First-principles data

DLPNO-CCSD(T)/CBS//B3LYP-D4 plus ωB97M-V/SMD solvation run on the aqueous cleavage of the Ga-O bond of [Ga(H2O)5-OH2]³⁺ by water, 3 further explicit waters, in pure water, water exchange (remark: this method missed its lab check; the change with temperature is unreliable; continuum solvation is poor at so high a charge; ωB97M-V's barriers on metals are below measured ones) finished: base-10 logarithm of the per-bond Eyring rate (s⁻¹) in neat water at 80 °C = 5.5, base-10 logarithm of the per-bond Eyring rate (s⁻¹) in neat water at 160 °C = 6.8
r²SCAN on r²SCAN+rVV10 geometries run on a free-standing (001) film of 3 cation layers cut from θ (C2/m) Al2O3, indexed on a 11.8 × 2.9 × 5.6 Å cell, bare (remark: not checked against measurements) finished: specific surface energy (mean of both faces) = 2.07 J m-2, energy relative to the bulk α (corundum, R-3c) phase = 790.0 meV per cation, energy of the crystal that it was cut from relative to the bulk α (corundum, R-3c) phase = 54.6 meV per cation, magnitude of the vacuum-level step across the film = 0.65 eV
B2GP-PLYP-D3(BJ)//ωB97X-D3(BJ) run on gas-phase dissociation WO2(OEt)2 → WO(OEt)2 + O (remark: not checked against measurements) finished: bond strength (BDE, 0 K) = 7.07 eV
HISS run on N on O's site in amorphous In-Ga-Zn oxide (In:Ga:Zn = 1:1:4), at an O site originally bonded to Zn at 1.90 Å, Zn at 1.91 Å, In at 2.07 Å (remark: a learned potential made the glass; not checked against measurements, and a related check on crystals missed; one site in one model; may include the glass's own relaxation; includes a lasting rearrangement of the glass) finished: transition level (+/−) below Ec = 1.42 eV, transition level (+/−) above Ev = 1.90 eV
PBE0-D3(BJ)//ωB97X-D3(BJ) run on gas-phase dissociative electron attachment e⁻ + AlMe2Et → AlMe2⁻ + C2H5 (remark: not checked against measurements) finished: reaction threshold energy from thermochemistry at 0 K = 2.33 eV
CCSD(T)//ωB97X-D3(BJ) run on the gas-phase dissociative electron attachment e⁻ + BH → B + H⁻ (remark: not checked against measurements) finished: reaction threshold energy from thermochemistry at 0 K = 2.78 eV
HSE06 run on Si2N2O (Cmc21), C on N's site next to a vacancy of N, charge +3, spin 1/2, about C1 symmetry, nucleus: Si with 1 O at 1.61 Å and 3 N at 1.71 to 1.74 Å, 4.43 Å from the atom with the most spin finished: site spin magnetisation (Voronoi-cell integration) = 0.002 electrons, Ns↑ − Ns↓ in the atom's PAW sphere = 0.001 electrons, p-projected spin magnetization within the atom's PAW sphere = 0.001 electrons
PBE0-D3(BJ)//ωB97X-D3(BJ) run on gas-phase dissociative electron attachment e⁻ + OPh → Ph⁻ + O, parent molecule: phenoxyl radical (remark: not checked against measurements) finished: reaction threshold energy from thermochemistry at 0 K = 4.52 eV
rev-vdW-DF2//r²SCAN+rVV10 run on bare TiN(100), reaction [C4H9S]* + WCl5 → Cl* + [C4H9S]WCl4 at a full inhibitor layer of butanethiol (bound by BuSH → C4H9S* + ½ H2; 5.6 per nm²), 1.78 nm² cell (remark: not checked against measurements; in the adsorbed product the ligand only bridges to the surface; other bonds change too; the reference layer relaxed to a lower form) finished: reaction energy with the products still adsorbed, referenced to the separated reactants = 0.70 eV
r²SCAN+rVV10 run on Pca2_1 Hf0.5Zr0.5O2 (011) slab in vacuum (7 cation layers), Ps along c, interleaved Hf and Zr atomic layers, nothing adsorbed (remark: not checked against measurements; it may have no barrier to the lower form; only metastable) finished: ⟨M–O⟩ bond length of 2-coordinated O at the negative polar (P⁻) termination = 2.00 angstrom, mean net atomic charge from Bader analysis for oxygen bonded to 2 cations on the face at the negative end of the polarisation = -1.25 e, ⟨M–O⟩ bond length of 3-coordinated O at the negative polar (P⁻) termination = 2.12 angstrom, mean net atomic charge from Bader analysis for oxygen bonded to 3 cations on the face at the negative end of the polarisation = -1.31 e
RPBE run on NiSi (Pnma), interstitial Si (remark: the same calculation in r2SCAN missed its lab check on diffusion in compounds; its lowest form is Si on Ni's site plus Ni interstitial) finished: migration barrier along the a axis = 1.54 eV, activation energy for diffusion along a (formation + migration), stoichiometric crystal at 300 °C = 4.12 eV, diffusion barrier along [100] with the lowest metastable state along the pathway as the energy zero = 0.84 eV, migration energy along the b axis = 1.04 eV, total diffusion barrier along the b axis including defect formation, at stoichiometry and 300 °C = 3.63 eV, migration barrier along the b axis relative to the lowest metastable state on the path = 0.34 eV
PBEsol at r²SCAN's lattice run on α-quartz SiO2 (P3221), C on O's site next to interstitial K, charge 0, C1 symmetry, local vibrational mode: the highest of 2, in a phonon gap (remark: its lab check passed, but had no case like this) finished: harmonic vibrational frequency = 971 1/cm
RPBE//rev-vdW-DF2 run on the reaction C2H2* → 2 CH* on Ir(111) precovered with 15.5 Zn per nm², 1.03 nm² cell (remark: the saddle has no imaginary mode on a rigid slab) finished: barrier height from the adsorbed reactant to the transition state = 2.30 eV, activation energy of the reverse reaction from the separately adsorbed products = 0.42 eV, ETS relative to the gas-phase reactant = 2.23 eV
RPBE//r²SCAN+rVV10 run on Mo(110) with its terrace covered by 0.9 O per nm², etch step *MoO + *O → MoO2(g) (the Mo is an adatom, and takes O from the terrace), surface area of 1.12 nm² per cell (remark: not checked against measurements; its electronic state is in doubt) finished: reaction energy with the product kept adsorbed in its lowest-energy geometry found = 0.03 eV
PBEsol on r²SCAN geometries run on Ru (P63/mmc), Sc on Ru's site at the top of the slip by 1/3[1-100] on (0001) (remark: not checked against measurements; the reference site may not be converged) finished: ΔE_seg (site adjacent to the fault plane, nearest position, negative = segregation favored) = -0.714 eV
CCSD(T)//ωB97X-D3(BJ) run on gas-phase dissociative ionization e⁻ + YCl2(NHMe) → YCl2 + NHMe⁺ (rearranged) + 2 e⁻ (remark: not checked against measurements) finished: reaction threshold energy from thermochemistry at 0 K = 10.02 eV
r2SCAN run on diamond cubic Si (Fd-3m), C on Si's site next to interstitial N, charge -1, Cs symmetry, atom: the defect's N, with 2 Si as neighbours finished: highest single-atom vibrational wavenumber with all other atoms frozen = 1141 1/cm, second-highest vibrational wavenumber from the single-atom partial Hessian (all other atoms frozen) = 330 1/cm, lowest vibrational wavenumber from the single-atom partial Hessian (all other atoms frozen) = 126 1/cm
r²SCAN+rVV10//rev-vdW-DF2 run on reaction Hf(N(CH3)2)2(NH)* → Hf(N(CH3)2)2* + NH* on Hf/N-terminated HfN(100) (remark: this method puts whole depositions too far uphill; the program warned about an electronic state) finished: ΔrE for separately adsorbed species = 1.56 eV
DD-PBE0 run on V_O+2H complex in a-InGaZnO (In:Ga:Zn = 2:1:1), EF at the conduction band edge, referenced to half the total energies of O2 and H2 (remark: a learned potential made the glass; not checked against measurements) finished: formation energy spread (1σ) over sites at charge +2 = 0.61 eV, formation energy spread (1σ) over sites at charge 0 = 0.39 eV
r2SCAN run on amorphous InGaZnO4, O atom (bonded to 1 Ga and 2 Zn; 3.66 Å from the defect) at interstitial H (charge -1; as a hydroxyl; nearest metals Ga at 2.2 Å, Zn at 2.3 Å, Ga at 2.7 Å, Ga at 2.7 Å and In at 3.0 Å) (remark: such values missed their lab check; a learned potential made the glass; metals trap two of the electrons, and in HSE06 such forms are almost never as stable as charge +1) finished: nuclear quadrupole coupling constant C_Q of ¹⁷O = -3.24 MHz, EFG asymmetry parameter η = 0.72
optB88-vdW//rev-vdW-DF2 run on (011) PtSi surface (#62), outer planes as cut: Si2/Si2/Pt2/Pt2 at depths of 0.0/1.0/1.9/2.2 Å, axes: 5.7 × 3.6 × 6.0 Å (remark: not checked against measurements; the surface reconstructs far from this termination) finished: specific surface energy (at mid-range chemical potentials) = 1.66 J m-2
scalar-relativistic CCSD(T) run on isolated system of one neutral vanadium atom and one neutral gold atom, head-on approach along the lowest potential curve found, at the stated c.m. energy (remark: not checked against measurements; less sure, as one determinant describes the pair poorly) finished: distance of closest approach r0 at E = 10 eV = 1.585 angstrom
r²SCAN+rVV10 run on HfO2 (polar orthorhombic Pca2₁) doped with Sc on 12.5% of the cation sublattice and charge-balanced by vacancies on 3.12% of O sites, (111) epitaxial film, -2% biaxial strain, alloy modeled by one Hf28Sc4O62 SQS (remark: not checked against measurements) finished: average clamped static dielectric constant = 21.3, film k value (static, out-of-plane, fixed strain) = 22.3, ε∞ (mean) = 4.68, static dielectric constant along the long a axis at fixed strain = 18.5, ε22^S (static) = 20.9, static dielectric constant along the polar c axis at fixed strain = 24.5
r²SCAN-D4//ωB97X-D3(BJ) run on gas-phase dissociation SnH2(NMe3) → SnH2 + NMe3 (remark: not checked against measurements) finished: bond strength (BDE, 0 K) = 1.09 eV
HSE06 run on O-vacancy defect near the Hf0.5Zr0.5O2(100) (orthorhombic)/Al2O3 (amorphous) interface, 0.0 Å into the amorphous Al2O3 from interface 1, total charge 0, reaction: among the atoms of the O vacancy + H2, a step that breaks Al-H and Al-H and forms Zr-H and Hf-H (remark: one path at one site in one model; the products have a lower arrangement; not checked against measurements) finished: EFS − E(site⁰) − E(H2, gas) = -1.07 eV
DD-PBE0 on HSE06 geometries run on wurtzite ZnO (P63mc), Cu on Zn's site, charge +1, spin 1, about C1 symmetry, nucleus: Cu with 4 O at 1.88 to 1.91 Å, part of the defect and with the most spin (remark: transition-metal guests' couplings missed their lab check; the orbital term is left out, and may be large) finished: dipolar ⁶³Cu hyperfine coupling A_dip (A∥ = A_iso + 2A_dip) = -40.9 MHz
r²SCAN with semicore states run on amorphous InGaO_x (In/Ga = 3/1), In atom (bonded to 5 O at 2.07 to 2.18 Å), quenched, defect-free, sample ID 3 (remark: such values missed their lab check, which had only other elements; a learned potential made the glass) finished: C_Q (e²qQ/h) of ¹¹⁵In = -228 MHz
ωB97M-V//ωB97X-D3(BJ) run on gaseous Ta(NtBu)(OH)2, name: (tert-butylimido)dihydroxotantalum finished: proportion of Ta 5d character in the extra electron's orbital in the optimised anion structure = 52 %, proportion of Ta 6s character in the extra electron's orbital in the optimised anion structure = 43 %, rms radius of the added electron's orbital at the anion equilibrium geometry = 2.0 angstrom
PBEsol + a Boltzmann size-effect model run on LuCd2 (#191), J ⟂ [11-20] within the (0001) surface plane, single crystal, Fuchs-Sondheimer-type diffuse surfaces with p = 0 (remark: not checked against measurements; its bulk resistivity comes from a calculation that missed its lab check; the phonons aren't converged; the lattice has imaginary phonons at 295 K in one or more functionals) finished: thin-film resistivity at 295 K and 5 nm thickness = 27.6 uOhm cm, thin-film resistivity at 295 K and 10 nm thickness = 22.7 uOhm cm, thin-film resistivity at 295 K and 20 nm thickness = 20.1 uOhm cm
r²SCAN+rVV10//rev-vdW-DF2 run on CH3N(CH)CH* → CH3NCH* + CH* on Al/Ir-terminated IrAl(110) (remark: the same calculation in rev-vdW-DF2 missed its lab check) finished: barrier height from the adsorbed reactant to the transition state = 1.55 eV
ωB97X-D3(BJ) run on gaseous Y(OH), name: hydroxoyttrium finished: zero-point energy EZP = 0.330 eV
ωB97M-V/SMD//B3LYP-D4 run on INT2 for Ge–O bond cleavage in Ge(OH)3-OGe(OH)3 (GeO2 cluster model) by aqueous HF2⁻, 3 further explicit waters, etchant at 1 mol/L, associative path; at this point: adduct finished: Wiberg bond index of the Ge–O bond to the leaving group = 0.42, IAO atomic charge at the Ge centre = 1.78 e, IAO charge q(O) of the leaving atom = -0.81 e, new-bond Ge–F Wiberg index = 0.51